Task: estimate the MACE-MPA-0 (machine-learned potential) result for trigonal Nb4Ge2BC (P312).
Answer: cell volume per atom 14.6 A^3/atom

Task: estimate the SevenNet-0+D3(BJ) (machine-learned potential) result for orthorhombic CAuClSe (Cmcm) ((010) biaxial strain, ε = -1%) (remark: doubtful: it relaxed to a cell whose proportions differ from the given one's by over 8%).
Answer: cell volume per atom 31.3 A^3/atom

Task: estimate the r2SCAN meta-GGA result for tetragonal Ca2Cu6P5 (I4/mmm) ((001) biaxial strain, ε = -0.8%).
Answer: cell volume per atom 14.8 A^3/atom

Q: What does r2SCAN+D3(BJ) give for monoclinic C12H9NOS2 (P2_1/c) (at 1 gigapascals)?
A: The wavenumber of the lowest-lying optical phonon at the Brillouin zone centre (negative if imaginary) is 18.06 1/cm.

Q: What does HSE06 hybrid DFT give for trigonal Cu6Hf2ZrAs6 (P-31m) (remark: doubtful: it includes the strain energy of another functional's geometry)?
A: The formation enthalpy is -0.58 eV/atom.

Task: estimate the r2SCAN+rVV10 result for trigonal NiGeS3 (P-31m).
Answer: net spin moment 0.20 μB per atom

Task: estimate the MACE-MPA-0 (machine-learned potential) result for monoclinic MnFeCo16 (C2/m) (remark: without LO-TO splitting).
Answer: top zone-centre optical mode 231 1/cm

Task: estimate the DFT-LDA result for rhombohedral Ti2Nb5 (R-3m).
Answer: DOS within ~0.2 eV of E_F 1.744 states/eV per atom